Formula  Case  Method  Remark  Fraction of the surface covered by the molecules' van der Waals spheres  Diameter of the widest opening [Å]  Mean height of the molecules' top atoms above the surface [Å]
bare ruthenium(0001)  inhibitor layer of p-toluidine (bound by toluidine → C7H8N* + ½ H2), lateral cell area 1.57 nm², 0.6 molecules per square nanometre  r2SCAN+rVV10  -  0.28  7.6  4.0
bare amorphous HfO₂ surface  full inhibitor layer of butanethiol (bound by BuSH → C4H9S* + H*), lateral cell area 1.19 nm², 0.8 molecules per square nanometre  r2SCAN+rVV10  one more molecule would fit; one patch of a glass that a learned potential made  0.33  7.6  3.4
bare copper(111)  inhibitor layer of benzenethiol (bound by PhSH → C6H5S* + ½ H2), lateral cell area 1.48 nm², 0.7 molecules per square nanometre  r2SCAN+rVV10  -  0.27  7.7  3.2
bare tungsten(110)  inhibitor layer of acetone (bound by acetone → C3H5O* + ½ H2), lateral cell area 1.48 nm², 0.7 molecules per square nanometre  r2SCAN+rVV10  -  0.17  9.3  4.1
OH-terminated amorphous SiO₂ (4.1 OH nm⁻²)  inhibitor layer of pyrrole (bound by pyrrole + OH* → C4H4N* + H2O), lateral cell area 1.45 nm², 0.7 molecules per square nanometre  r2SCAN+rVV10  one patch of a glass that a learned potential made; the slab has a lower form; this layer may not form  0.17  10.9  2.2
bare molybdenum(110)  inhibitor layer of p-toluidine (bound by toluidine → C7H8N* + ½ H2), lateral cell area 1.54 nm², 0.7 molecules per square nanometre  r2SCAN+rVV10  -  0.30  7.6  2.8